At the HSE03 level, the (110) surface of Ti2Pd2GaBi in I-42d (8.6 Å film) shows a valence band maximum below the vacuum level of 4.2 eV. At the WC level, the (110) surface of Mg2PtSn in P4/mmm (8.9 Å film) (remark: doubtful: it includes the strain energy of another functional's geometry) shows a surface formation energy of 0.9 J/m^2.